Calculated properties

ordered LaIr2Sn0.5Si1.5 (P-4m2) | r²SCAN | electrons per atom (filled shells, La 5d): 2.2 | band centre from the Fermi level (filled shells, La 5d): -3.00 eV | electrons per atom (filled shells, La 4f): 0.2 | band centre from the Fermi level (filled shells, La 4f): -2.11 eV | electrons per atom (filled shells, Ir 5d): 8.1 | band centre from the Fermi level (filled shells, Ir 5d): -3.16 eV
CsKSnTeSe2 (P-1) | r2SCAN+rVV10 | electrons per atom (filled shells, Cs 5p): 6.0 | band centre from the valence band top (filled shells, Cs 5p): -7.83 eV | electrons per atom (filled shells, K 3p): 6.0 | band centre from the valence band top (filled shells, K 3p): -13.26 eV | electrons per atom (filled shells, Sn 5s): 1.3 | band centre from the valence band top (filled shells, Sn 5s): -7.58 eV
BaInAl intermetallic (Pnma) | r²SCAN | electrons per atom (filled shells, Al 3p): 2.5 | band centre from the Fermi level (filled shells, Al 3p): -2.42 eV
Sr2NiRuO6 (Fm-3m) | r2SCAN+U | electrons per atom (filled shells, Ni 3d): 8.1 | band centre from the Fermi level (filled shells, Ni 3d): -3.14 eV | electrons per atom (filled shells, Ru 4d): 5.4 | band centre from the Fermi level (filled shells, Ru 4d): -4.98 eV | electrons per atom (filled shells, O 2p): 5.1 | band centre from the Fermi level (filled shells, O 2p): -2.88 eV
In2TeCl (Pmmn) | r2SCAN+rVV10 | electrons per atom (filled shells, In 5s): 1.7 | band centre from the Fermi level (filled shells, In 5s): -3.97 eV | electrons per atom (filled shells, In 5p): 1.2 | electrons per atom (filled shells, Te 5s): 1.7 | band centre from the Fermi level (filled shells, Te 5s): -11.51 eV | electrons per atom (filled shells, Te 5p): 4.3
Na2UGeTe4 (P2/m) | r2SCAN+rVV10 | electrons per atom (filled shells, U 6d): 2.5 | electrons per atom (filled shells, U 5f): 2.9 | band centre from the valence band top (filled shells, U 5f): -0.81 eV | electrons per atom (filled shells, Ge 4s): 1.9 | band centre from the valence band top (filled shells, Ge 4s): -6.90 eV | electrons per atom (filled shells, Ge 4p): 2.0
cesium nickel vanadium bromide CsNiVBr6 (C2) | r2SCAN+U+rVV10 | electrons per atom (filled shells, Br 4p): 5.5 | band centre from the valence band top (filled shells, Br 4p): -1.93 eV
Y2CuAg intermetallic (Fm-3m) | r²SCAN | electrons per atom (filled shells, Y 4d): 2.2 | band centre from the Fermi level (filled shells, Y 4d): -1.88 eV | electrons per atom (filled shells, Cu 3d): 9.7 | band centre from the Fermi level (filled shells, Cu 3d): -3.00 eV | electrons per atom (filled shells, Ag 4d): 9.7 | band centre from the Fermi level (filled shells, Ag 4d): -5.41 eV